Simulation summary

La$_2$Ge$_3$Te$_5$Se$_5$ (Pmn2$_1$)
functional: vdW-DF3-opt2
ΔH$_f$: -0.8 eV per atom

HfLu$_4$O$_8$ (Cmc2$_1$)
functional: PBE0
high-frequency dielectric constant ε$_∞$: 3.34
lowest zone-center optical phonon frequency: 38 cm-1
highest optical phonon frequency for q → 0 including the nonanalytic term: 729 cm-1

La4Ti3O12 (P31c)
functional: r2SCANh
high-frequency dielectric constant ε$_∞$: 5.04
lowest zone-center optical phonon frequency: 54 cm-1
highest optical phonon frequency for q → 0 including the nonanalytic term: 777 cm-1

Ba6 O8 Th1 (Fm-3m, No. 225)
functional: DD-RSH-CAM with spin-orbit coupling
calculated DD-RSH-CAM E$_g$(min. direct) − E$_g$(fundamental): 0.00 eV